Compound  Space group  Functional  Result
Hg2Zn2Se3Te  Cm  PET-OMAD-S (machine-learned potential)  shear modulus (Hill average) 18.33 GPa; Young's modulus (Hill average) 49.19 GPa; Poisson's ratio (Hill average) 0.342; longitudinal speed of sound in a polycrystal 3.314 km/s; transverse speed of sound in a polycrystal 1.625 km/s; elastic Debye temperature 181.6 K
TlGa3Al2N6  P3m1  DFT (PBEsol)  shear modulus (Hill average) 89.07 GPa; Young's modulus (Hill average) 228.1 GPa; elastic constant C11 298.5 GPa; elastic constant C12 114.2 GPa; elastic constant C13 94.75 GPa; elastic constant C33 355.1 GPa